Simulation summary

Compound, Symmetry, Case, Functional, Lowest zone-center optical phonon frequency (negative if imaginary) [cm⁻¹]
sulvanite Cu3NbS4, P-43m, -, MACE-MPA-0 (machine-learned potential), 76.89
wurtzite Si0.5Ge0.5, -, -1.6% equibiaxial strain in (0001), Tersoff (force field), 130.0
BaSrTa2O6, P4/mmm, -, MACE-MPA-0 (machine-learned potential), 60.64
corundum-type In2O3, R-3c, +1% equibiaxial strain in (0001), PET-OMAD-S (machine-learned potential), 123.6